Simulation summary

Q: What does r²SCAN+U give for SrCr(PO4)2 in P-1?
A: The V/N is 12.6 Å^3/atom.

Q: What does DFT-r2SCAN give for tetragonal Pr₂Pd₂O₅ in P4₂/m, no. 84?
A: The average net Bader charge per Pr atom is 2.20 e, the average net Bader charge per Pd atom is 0.77 e and the average net Bader charge per O atom is -1.19 e.

Q: What does DFT-r2SCAN give for tetragonal LaMg₈Ir₄ in I4/mmm, no. 139?
A: The DOS(E_F) (with SOC) is 0.57 per eV per atom and the cohesion energy calculated with SO coupling is 3.66 eV per atom.

Q: What does DFT-r2SCAN give for orthorhombic Sr₂Au₂Ge₃ in Cmcm, no. 63?
A: The density of states at the Fermi level is 0.28 per eV per atom.

Q: What does r²SCAN+rVV10 give for FrAgPaS3 in Cmcm?
A: The effective mass of holes in the a direction is 40 m0.

Task: estimate the DFT-r2SCAN result for orthorhombic LaCuSi₃ in Cmmm, no. 65.
Answer: La 5d PDOS at E_F (states/eV/La atom) 0.25, La 4f PDOS at E_F (states/eV/La atom) 0.093, Cu 3d PDOS at E_F (states/eV/Cu atom) 0.071 and Si 3p PDOS at E_F (states/eV/Si atom) 0.17

Task: estimate the DFT-r2SCAN result for hexagonal LaNi₃Zn₂ in P6/mmm, no. 191.
Answer: G-modulus 49.5 GPa, Young modulus 131 GPa, Poisson coefficient 0.32, density 8.09 g/cm³, bulk modulus 121 GPa and A^U 0.08

Task: estimate the DFT-r2SCAN result for rhombohedral Cs₂RhU₃O₁₂ in R-3m, no. 166.
Answer: energy above the convex hull 34 meV per atom, E_coh 5.89 eV per atom, density 6.58 g/cm³ and E_form (SOC) -2.758 eV per atom